Computed values

compound	space group	case	theory	remark	result
ordered CdSe0.5Te0.5	P4/nmm	-	r2SCAN meta-GGA	-	lattice parameter along the a axis 4.176 angstrom; c-axis length 11.81 angstrom; density ρ 6.955 g/cm3; ⟨d_NN⟩ 2.829 angstrom; shortest Cd–X distance (X in the first shell) 2.765 angstrom; longest Cd–neighbour distance in the first coordination sphere 3.220 angstrom
Ta2VPd12	I4/m	-	SevenNet-0 (machine-learned potential)	without LO-TO splitting	maximum zone-center phonon frequency (no LO-TO splitting) 190 cm⁻¹
rhombohedral graphite (C)	R-3m	+0.75% uniaxial strain along [11-20]	DFT-LDA	-	energy relative to the unstrained structure 1.085 meV atom⁻¹; uniaxial normal stress (compression negative) 8.005 GPa
KNp2Te6	Immm	(001) plane strained biaxially by +3%, remaining dimensions unchanged	r2SCAN+SOC	doubtful: the k-mesh, or the interpolation on it, may be too coarse	largest on-site spin moment 3.351 μ_B